Calculated properties

Task: estimate the DD-PBE0 on HSE06 geometries result for an iron dopant on a gallium site complexed with a vacancy on the nitrogen sublattice (Fe(Ga)–V(N)) in GaN (gallium mononitride) (charge +1, spin 5/2, about Cs symmetry, nucleus: Ga with 4 N at 1.94 to 1.96 Å, 3.19 Å from the atom with the most spin, mean of 2 alike) (remark: the isotropic part lacks core polarization).
Answer: ⁶⁹Ga isotropic hyperfine coupling 8.33 MHz and ⁶⁹Ga anisotropic hyperfine parameter b (A∥ = a + 2b) 1.29 MHz

Task: estimate the DD-PBE0 on HSE06 geometries result for a nitrogen dopant on an oxygen site complexed with a vacancy on the gallium sublattice (N(O)–V(Ga)) in β-gallia (space group C2/m) (charge -1, spin 1/2, on the Ga site with 4 O at a mean 1.84 Å and the O site with 3 Ga at a mean 1.87 Å, about C1 symmetry, nucleus: Ga with 6 O at 1.93 to 2.05 Å, 2.9 Å from the atom with the most spin) (remark: this charge is never the stable one; the isotropic part lacks core polarization).
Answer: ⁶⁹Ga isotropic hyperfine coupling 15.6 MHz and ⁶⁹Ga anisotropic hyperfine parameter b (A∥ = a + 2b) 2.35 MHz